Computed values

1. LiTl2TiCl6 (10-10) (R-3, no. 148), 8.0 Å thick: DFT (r2SCAN) surface energy 0.2 J/m²
2. MgZn2N2 (10-11) (P-3m1, no. 164), 7.7 Å thick: HSEsol (remark: doubtful: it includes the strain energy of another functional's geometry) surface energy 1.2 J/m²
3. La2RhPdGe4 (110) (Amm2, no. 38), 7.7 Å thick: DFT (PBEsol) surface energy 1.3 J/m²
4. In2AlN3 (10-10) (P-3m1, no. 164), 8.2 Å thick: DFT (PBEsol) surface energy 2.1 J/m²
5. full-Heusler TiCo2Ge (110), 4.1 Å thick: SevenNet-l3i5 (machine-learned potential) surface energy 1.6 J/m²
6. ZrMo2B4 (100) (Immm, no. 71), 7.8 Å thick: DFT (r2SCAN) surface energy 3.1 J/m²
7. V5MoMn4 (110) (P4/mmm, no. 123), 8.1 Å thick: HISS (remark: doubtful: it includes the strain energy of another functional's geometry) surface energy 3.7 J/m²
8. Hf3Pd2NiGaAl2 (010) (Amm2, no. 38), 18.2 Å thick: r²SCAN+rVV10 surface energy 2.4 J/m²
9. VRuRhZn (F-43m), (110) surface, 4.2 Å film: DFT (r2SCAN) surface energy 2.3 J/m²
10. RhPt2Al3 (110) (P4/mmm, no. 123), 4.1 Å thick: optB88-vdW (remark: doubtful: it includes the strain energy of another functional's geometry) surface energy 1.7 J/m²
11. SrCu (11-20) (R-3m, no. 166), 4.3 Å thick: DFT (PBEsol) surface energy 0.7 J/m²
12. MgScHf (P4/nmm), (100) surface, 7.9 Å film: DFT (PBEsol) surface energy 1.5 J/m²
13. GaAlBAs3 (100) (Imm2, no. 44), 3.8 Å thick: DFT (LDA) (remark: doubtful: it includes the strain energy of another functional's geometry) surface energy 0.7 J/m²
14. ZrPdAg (P63/mmc), (10-10) surface, 12.3 Å film: HSE12s (remark: doubtful: it includes the strain energy of another functional's geometry) surface energy 1.8 J/m²
15. La4YSn3 (101) (I4/mcm, no. 140), 13.9 Å thick: r²SCAN+SOC (remark: doubtful: it includes the strain energy of another functional's geometry) surface energy 0.9 J/m²
16. LaIr (10-10) (P6_3/mmc, no. 194), 3.8 Å thick: TM (remark: doubtful: it includes the strain energy of another functional's geometry) surface energy 1.3 J/m²